DFT results

With PBE, we obtain for Co4NbTi (No. 51) ((010) in-plane biaxial strain of +2.4%) a density of states within about 0.4 eV of the Fermi level of 1.501 states/eV per atom, a spin polarisation near the Fermi level of -13.23 % and a largest spin moment on one atom of 0.570 μB.

Calculations on BiFe2O6Ru (No. 146) with HSE06 (remark: doubtful) yield a largest spin moment on one atom of 4.099 μB.

Calculations on ordered TiSi0.5Ge0.5N2O (No. 1) with PBE yield a calculated band gap of 2.49 eV.

With PBE+D3(BJ), we obtain for AlAs3GaIn (No. 156) (uniaxial strain ε = +1.5% along [11-20]) a volume of 25.0 Å³ per atom.

With PBEsol, we obtain for MgMnO3 (No. 140) a volume of 9.4 Å³ per atom.

Calculations on RbMoRuAs2 (I-4m2) (+2.4% uniaxial strain along [110]) with PBE yield a lattice constant a of 3.919 Å, a lattice constant c of 15.40 Å, a density of 6.074 g/cm³, a mean distance to the nearest neighbour of 2.738 Å, a shortest distance from Rb to its first shell of neighbours of 3.520 Å and a longest distance from Rb to its first shell of neighbours of 4.321 Å.

Calculations on In3AlP2As2 (Cm) with PET-OMat-S (machine-learned potential) yield a volume of 26.3 Å³ per atom.

With PBEsol, we obtain for ordered Ba0.5Sr0.5Hf0.5Zr0.5O3 (No. 129) (applied [001]–[110] shear of +4.5%) a calculated smallest direct gap of 3.172 eV.

With PBE, we obtain for ordered AlAs0.5Sb0.5 (No. 115) ((001) in-plane biaxial strain of +2%) (remark: without LO-TO splitting) a top optical phonon of 336 cm⁻¹.

With EAM (force field), we obtain for Co2Fe5 (No. 69) ((001) in-plane biaxial strain of +2.4%) an energy relative to the unstrained cell of 13.04 meV/atom and a mean in-plane stress, positive in tension of 7.145 GPa.

With r²SCAN, we obtain for a sheet of BiScSTe2 (+1% biaxial strain in its plane) a mean distance to the nearest neighbour of 2.909 Å, a height between the outermost atoms of 6.743 Å, a shortest distance from S to its first shell of neighbours of 2.840 Å and a longest distance from S to its first shell of neighbours of 3.047 Å.

Calculations on wurtzite Si0.5Ge0.5 (No. 186) with LDA yield a shear modulus (Hill average) of 61.90 GPa, a Young's modulus (Hill average) of 149.8 GPa, an energy relative to the Pmma structure of 21.87 meV/atom, a Poisson's ratio (Hill average) of 0.210 and a Vickers hardness (empirical estimate) of 9.347 GPa.